Computed values

[r2SCAN] BiInO3 (Pnma): formation energy = -1.52 eV/atom
[r2SCAN] NaIrSi (P4/nmm): formation energy = -0.56 eV/atom
[r2SCAN] Ti5Si3Te (C2/c): formation energy = -0.79 eV/atom
[r²SCAN+rVV10] NaSc28As24Te8 (P-3m1): formation energy = -1.51 eV/atom